InLi₂RbBr₆ (R-3) / r2SCAN+rVV10 / valence-band separation Ev1 − Ev2: 0.00 eV
HfCuGa2 (Cmcm) / DFT-r2SCAN / average Hf Bader charge: 1.47 e / average Cu Bader charge: -0.57 e / average Ga Bader charge: -0.45 e
defect chalcopyrite Ga₂HgS₄ / DFT-r2SCAN / mean Hg Bader volume: 24.1 Å³ / mean Ga Bader volume: 12.6 Å³ / mean S Bader volume: 27.7 Å³
WPt3 (Pmmn) / DFT-r2SCAN / elastic stiffness C44: 130 GPa / elastic stiffness C55: 91.6 GPa / elastic stiffness C66: 69.8 GPa
AlAg₅Mg₄ (P4/mmm) / DFT-r2SCAN / E_f: -0.17 eV atom⁻¹
AlZnBaSi₂ (I-4m2) / DFT-r2SCAN / interband contribution to ε2 at 3 eV: 20 / interband contribution to ε2 at 5 eV: 7.5
UCa₂Tl₃S₆ (C2/m) / r2SCAN+rVV10 / mean atomic volume: 26.0 Å³ per atom
SnBa₂S₅ (P2₁/c) / r2SCAN+rVV10 / bulk modulus B0: 37 GPa
CeTlCsF₆ (P312) / DFT-HSE06 / calculated minimum direct band gap: 3.71 eV / calculated band gap with SOC: 3.62 eV / calculated Eg^dir (with SOC): 3.62 eV
AlPdBa (Pbcm) / DFT-r2SCAN / orbital-resolved DOS at EF for Ba 5d (eV⁻¹ per Ba atom): 0.61 / orbital-resolved DOS at EF for Pd 4d (eV⁻¹ per Pd atom): 0.12 / orbital-resolved DOS at EF for Al 3p (eV⁻¹ per Al atom): 0.38
PKU-5 (Al4B6O15) / DFT-r2SCAN / r2SCAN band gap without spin-orbit coupling: 6.59 eV
La2Ir2CuSi3 (Amm2) / DFT-r2SCAN / DOS at EF: 0.47 per eV per atom